DFT results

The (001) surface of ScTe2 in Immm (13.5 Å film) was studied in PET-OMAD-S (machine-learned potential), where its E_surf equals 1.26 J/m². Within HSE06, the (110) surface of MgTi4Rh5 in P4/mmm (4.4 Å film) is found to have a calculated band gap Eg of 0.00 eV. Within evGW0@r2SCAN, a sheet of SbSeCl in P3m1 (2 layers) is found to have a calculated band gap Eg of 1.70 eV. Within TM, a Bi dopant on a Si site in chalcopyrite zinc silicon diphosphide (site fraction 1/8) (remark: doubtful: it includes the strain energy of another functional's geometry) is found to have a ΔE_sub of 2.49 eV. Within PBEsol, a (110) slab of MgY2Au (~8 Å thick) is found to have a unit-cell edge length a of 5.176 Å, a lattice parameter b of 7.194 Å, a mean nearest-neighbour (NN) spacing of 3.038 Å and a distance between the outermost atomic planes of 5.345 Å. Within TM, a (100) slab of zirconium monosulfide (ZrS) (approx. thickness 9 Å, Se instead of the outermost S) is found to have a DOS near EF (about ±0.2 eV) of 0.722 states/eV per atom. CuRhF6 in R-3 was studied in AM05, where its highest spin magnetic moment among all atomic sites equals 0.686 Bohr magnetons. A neutral Bi self-interstitial in PtPd3Bi8 in R-3 (relative to the pure elements, supercell of 24 atoms) was studied in PET-OMat-S (machine-learned potential) (remark: doubtful: the cells may differ in a second way, such as a distortion that only some of them made, so their differences needn't come from the stated change), where its E_f equals 1.43 eV. Hf3Zr3CoSb2 in P-62m was studied in r²SCAN, where its DOS near EF (about ±0.4 eV) equals 0.744 states/eV per atom. The (100) face of MgPb2SSe2 in Imm2 (4.1 Å thick film) was studied in vdW-DF3-opt2, where its EA equals 3.26 eV. The (110) surface of Zr2Pt3Si4 in Cmce (5.1 Å film) was studied in r²SCAN, where its calculated band gap Eg equals 0.00 eV. The (010) surface of Y2CrMnO6 in P21/c (5.6 Å film) was studied in r²SCAN (remark: not the ground state), where its calculated band gap Eg equals 1.11 eV. Hf2IrAl3 in P63/mmc was studied in PET-OMat-S (machine-learned potential), where its volume equals 16.8 A^3/atom. The (0001) surface of RuIr2Co2 in R-3m (10.5 Å film) was studied in r2SCAN+rVV10, where its calculated band gap Eg equals 0.00 eV. Within r2SCAN+D3(BJ)-ATM, the (10-10) face of La3BiSe2 in P-3m1 (15.2 Å thick film) is found to have a DOS near EF (about ±0.2 eV) of 0.538 states/eV per atom. Within LDA, VWSi4 in P4/mmm (remark: doubtful: it includes the strain energy of another functional's geometry) is found to have a ΔEf of -0.48 eV/atom. Cu substituting for Ag in CaAg2O4 in I41/a (1 in 8) was studied in PBEsol, where its calculated largest Eg near the Fermi energy equals 0.907 eV and its calculated HOMO-LUMO gap equals 0.907 eV. Within LDA, a Sn dopant on a Pd site in delta-Pd2Al3 (site fraction 1/18) is found to have a DOS near EF (about ±0.4 eV) of 0.220 states/eV per atom. Within LDA, a neutral Pd vacancy in ZrIr2Pd in P4/mmm (32-atom cell, from the pure elements) (remark: doubtful: it includes the strain energy of another functional's geometry) is found to have an E_f of 3.04 eV. NaAu3Co4O8 in Imm2 was studied in PET-OMAD-S (machine-learned potential), where its volume equals 10.8 A^3/atom. Within vdW-DF, LuMoO4 in C2/c is found to have a DOS near EF (about ±0.4 eV) of 0.272 states/eV per atom, a spin polarization ratio near the Fermi energy of 81.35 % and a highest spin magnetic moment among all atomic sites of 0.760 Bohr magnetons. Ga12Sn3Sb6Te2S in Fmm2 was studied in r²SCAN, where its bulk modulus K equals 48 GPa. Within PBEsol, a (100) slab of TaSiP (~8 Å thick, indexed on the ordered crystal's axes, outermost Ta replaced by V) is found to have a WF of 4.99 eV. Within EV93, I substituting for Se in CdZn5SeTe5 in P3m1 (1 in 4) (remark: doubtful: the moment doesn't fit the electron count, so bands are partly filled on this k-mesh) is found to have a net magnetic moment of the simulation cell (spin only) of 0.780 Bohr magnetons and a highest spin magnetic moment among all atomic sites of 0.037 Bohr magnetons. The (001) face of W2Mo5 in I4/mmm (11.0 Å thick film) was studied in vdW-DF3-opt1 (remark: doubtful: it includes the strain energy of another functional's geometry), where its E_surf equals 3.58 J/m². Within rev-vdW-DF2, the (010) face of Sc2PdCuAl4 in Amm2 (10.3 Å thick film) is found to have a calculated band gap Eg of 0.00 eV. Within r²SCAN, Ba3Ta2TiO9 in P-3m1 is found to have a unit-cell edge length a of 5.757 Å, a lattice parameter c of 7.055 Å, a density ρ of 7.920 g/cc, a mean nearest-neighbour (NN) spacing of 2.188 Å and an average distance between Ta and its 6 nearest neighbours of 2.030 Å. CaCdO2 in P4/mmm was studied in r²SCAN, where its DOS near EF (about ±0.4 eV) equals 0.065 states/eV per atom. Within HSE06, P substituting for Ti in CaTi2O4 in Cmcm (12.5% P) is found to have a DOS near EF (about ±0.4 eV) of 0.122 states/eV per atom. Within HSE03, HfTaSi in P4/mbm is found to have a calculated band gap Eg of 0.00 eV. The (010) face of HfZrVN3 in Imm2 (4.4 Å thick film) was studied in HSE06, where its WF equals 2.26 eV. Within PBEsol, a neutral Li vacancy in KLiSO4 in P63 (42-atom cell) is found to have a net magnetic moment of the simulation cell (spin only) of 1 Bohr magnetons and a highest spin magnetic moment among all atomic sites of 0.066 Bohr magnetons.